LaN [Fm-3m, no. 225], in the unit cell of LaO by PW91 → density of states within about 0.2 eV of the Fermi level 0.165 states/eV per atom, mean Fermi velocity 3.810 10⁵ m/s, shear modulus (Hill average) 78.49 GPa, Young's modulus (Hill average) 203.0 GPa, elastic constant C11 290.9 GPa, elastic constant C12 99.70 GPa
Cu2SbBr [R-3m] by TPSS → density of states within about 0.2 eV of the Fermi level 0.334 states/eV per atom, mean Fermi velocity 7.036 10⁵ m/s
PtSeTe [P3m1, no. 156] by PW91 → density of states within about 0.2 eV of the Fermi level 0.335 states/eV per atom
VSe2 [P-3m1, no. 164] by PBE+D3(BJ) → density of states within about 0.2 eV of the Fermi level 0.708 states/eV per atom, mean Fermi velocity 3.230 10⁵ m/s, spin polarisation near the Fermi level 0.27 %, largest spin moment on one atom 0.355 μB, Drude plasma energy (mean over directions) 3.504 eV, Drude plasma energy (in the basal plane) 3.963 eV